DFT (r2SCAN) gives the (100) facet of tetragonal Cd5S4Se (I-4) (18.6 Å thick layer) an ionization energy of 6.03 eV.
hybrid DFT (HSE06) predicts that Ge3Si5 (P-4m2) has a calculated widest gap near the Fermi level of 1.071 eV and a calculated gap between filled and empty levels of 1.071 eV.